Calculated properties

sapphire (Al2O3), C_Al–Mg_Al pair, charge +2, spin 1, about C1 symmetry, nucleus: Al with 6 O at 1.79 to 2.01 Å, 3.3 Å from the atom with the most spin
functional: PBEsol on HSE06 geometries
²⁷Al CQ: -4.20 MHz
site spin magnetisation (Voronoi-cell integration): -0.005 electrons